First-principles data

At the HSE06+D3(BJ) level, C<sub>14</sub>H<sub>8</sub>Se<sub>2</sub> in P2<sub>1</sub>/c, #14 (ε<sub>biax</sub> = +2% in the (100) plane) shows a CBM effective mass of 2.07 m_0.
According to BEEF-vdW, MnIr<sub>2</sub>Sn<sub>4</sub> in R-3m, #166 (using the MnIr<sub>2</sub>Al<sub>4</sub> cell parameters) has an average DOS within approximately ±0.2 eV of the Fermi level of 0.273 states/eV per atom.